Co2Al4O9 (C2/m, #12), temperature: 300 by Boltzmann equation in PET-MAD, on a structure that the potential relaxed and DFT didn't => share of the lattice thermal conductivity that is tunnelling between modes at 300 K by the Boltzmann equation in a learned potential 1.90 %, share of the heat-carrying phonons' scattering that is by four-phonon collisions at 300 K by the Boltzmann equation in a learned potential 2.6 %, free path beyond which half of the heat is carried at 300 K by the Boltzmann equation in a learned potential 122.2 nm, lattice thermal conductivity along a at 300 K by the Boltzmann equation in a learned potential 34.83 W/(m K), lattice thermal conductivity along b at 300 K by the Boltzmann equation in a learned potential 51.37 W/(m K), lattice thermal conductivity along c at 300 K by the Boltzmann equation in a learned potential 38.99 W/(m K)
LiMg2GeO3N (Pmn21) by a calculation of effective masses (r²SCAN on HSE06's structure, without spin-orbit coupling) => holes' distance to the next band at their edge 0.00 eV
InGa2SnO6 (Pnnm) by DFT (r2SCAN) => formation energy -1.8 eV/atom
Rb6BaSnNb6O21 (R3, #146) by DFT (r2SCAN) => density 5.80 g/cm³, energy above competing phases 32 meV/atom, cohesive energy 5.75 eV/atom
La4O4(O2)3 (C2/m) by r²SCAN+rVV10 => lowest optical vibration 55 cm⁻¹
AgP3Se6 (C2) by Boltzmann transport at a constant relaxation time (r²SCAN's bands fitted to HSE06's, with spin-orbit coupling) => conductivity mass with 10²¹ holes per cm³ at 600 K 1.07 mₑ, Seebeck coefficient with 10²¹ holes per cm³ at 600 K from the bands alone 62 μV/K, ratio of the best axis's peak power factor with electrons at 600 K to the worst axis's at that doping 2.3, ratio of the best axis's peak power factor with holes at 600 K to the worst axis's at that doping 3.3, complexity factor with 10²¹ electrons per cm³ at 600 K 1.5, complexity factor with 10²¹ holes per cm³ at 600 K 1.0
In3Ir5S12 (C2/c, #15) by r²SCAN+rVV10 => density 6.97 g/cm³, energy above competing phases 41 meV/atom, cohesive energy 4.69 eV/atom
WSeS (P-6m2, #187) by r²SCAN+rVV10 => volume 19 Å³/atom
Zr3B4C (R-3m, #166) by DFT (r2SCAN) => resistivity at 300 K 7 μΩ cm
CuAl2-type Ta2Ni by r²SCAN, with independent particles => film's extinction coefficient k at 193 nm 2.45, film's refractive index n at 193 nm 1.68, thickness for an optical density of 3 at 193 nm 44 nm
La2Ga3AlN6 (P1, #1) by DFT (PBEsol) => shear modulus 59 GPa, Young's modulus 155 GPa
LiCu2GaTi2O8 (Imm2, #44) by r²SCAN+U (remark: without LO-TO splitting) => highest zone-center phonon 706 cm-1
NpB4 (P4/mbm, #127), wavelength: 350, thickness: 10 by DFT (r2SCAN) => least plasma energy over polarisations 2.35 eV, ratio of the second-greatest to the greatest of the three principal plasma energies 0.91, reflectance at 350 nm 36 %, plasmonic quality −ε1/ε2 at 350 nm 0.00, lightness L* 71, redness a* 1
CaPtSi (P213), (100) surface by DFT (r2SCAN) => work function 3.6 eV
MgTi4B4N3 (P-3m1, #164) by DFT (r2SCAN) => magnetic moment 0.0 μB/atom
GaN (P4_2/mnm, #136) by DFT (r2SCAN) => computed band gap 2.3 eV [experiment: GaN (adamantine): band gap 3.4 eV (300 K)]